{"compound": "Ru in place of one Ta atom 0.8 Å below the Si-terminated TaSi2(10-12) surface", "method": "rev-vdW-DF2", "Ru–Ta NN distance [Å]": 3.01}